PET-OMat-S (machine-learned potential) predicts that a neutral cobalt-site vacancy in a sheet of cobalt chloride (Cl-rich limit, 36-atom supercell) has a formation energy E_f of -1.1 eV.

PBEsol predicts that a neutral nitrogen-site vacancy (site 4 of 4) in Sc₆InN₇ (space group C2/m, #12) (42-atom host supercell, chemical potentials taken from the elemental phases) has a formation energy E_f of 3.7 eV.

r²SCAN+rVV10 gives a neutral bismuth antisite on the antimony site (site 2 of 3) in BiSb₃Se₂Te₄ (space group P1, #1) (30-atom host supercell, chemical potentials taken from the elemental phases) (remark: doubtful: it includes the strain energy of another functional's geometry) a formation energy E_f of -0.3 eV.

PBEsol predicts that a neutral antimony-site vacancy (next to 1 Al and 3 Ga) in Ga₄AlAs₂Sb₃ (space group R3m, #160) (30-atom host supercell, chemical potentials taken from the elemental phases) has a formation energy E_f of 2.7 eV.

PET-OMat-S (machine-learned potential) predicts that a neutral platinum-site vacancy in Pt₂CuAl (space group P4/mmm, #123) (32-atom host supercell, chemical potentials taken from the elemental phases) has a formation energy E_f of 2.0 eV.

PET-MAD-S 1.6 (machine-learned potential) predicts that a neutral P vacancy in GaAlNP (space group Pmm2) (32-atom cell, from the pure elements) has a formation energy E_f of 1.4 eV.

PET-OMat-S (machine-learned potential) gives a neutral arsenic self-interstitial in NaMgAs (space group P4/nmm, #129) ((001) biaxial strain ε = -2.4%, 24-atom cell, relative to the pure elements) a formation energy E_f of 1.9 eV.

r2SCAN gives a neutral silicon-site vacancy (4-fold site) in LaIrSi₃ (space group I4mm, #107) (25-atom host supercell, chemical potentials taken from the elemental phases) a formation energy E_f of 2.1 eV.

LDA gives a neutral O vacancy in ThOSe (space group P4/nmm) (24-atom cell, from the pure elements) (remark: doubtful: it includes the strain energy of another functional's geometry) a formation energy E_f of 6.7 eV.

PET-OMat-S (machine-learned potential) gives a neutral gallium self-interstitial in Ga₄TeSe₂S (space group P3m1, #156) (32-atom host supercell, chemical potentials taken from the elemental phases) (remark: doubtful: it includes the strain energy of another functional's geometry) a formation energy E_f of 1.2 eV.

PET-OMat-S (machine-learned potential) gives a neutral silicon-site vacancy (site 1 of 2) in NbTi₃Si₄ (space group Pmmm, #47) (32-atom host supercell, chemical potentials taken from the elemental phases) a formation energy E_f of 2.0 eV.

PBEsol gives a neutral H interstitial in HfZr3O8 (space group Pmm2) (24-atom cell, from the pure elements) a formation energy E_f of 2.6 eV.

PBE predicts that a neutral selenium-site vacancy (site 3 of 5) in Cd₆Se₅Te (space group P1, #1) (24-atom host supercell, chemical potentials taken from the elemental phases) (remark: doubtful: it includes the strain energy of another functional's geometry) has a formation energy E_f of 2.5 eV.

PET-OMAD-S (machine-learned potential) predicts that a neutral tin antisite on the selenium site (next to 3 Ta) in TaSnSe₄ (space group P3̄m1, #164) (24-atom host supercell, chemical potentials taken from the elemental phases) (remark: doubtful: it includes the strain energy of another functional's geometry) has a formation energy E_f of 2.0 eV.

PBE predicts that a neutral aluminum-site vacancy in In₂AlP₃ (space group P3m1, #156) (24-atom host supercell, chemical potentials taken from the elemental phases) (remark: doubtful) has a formation energy E_f of 4.5 eV.

r²SCAN+rVV10 gives a neutral O interstitial in LaPd2Sb2 (space group P4/nmm) (30-atom cell, from the pure elements) (remark: doubtful: it includes the strain energy of another functional's geometry) a formation energy E_f of -1.8 eV.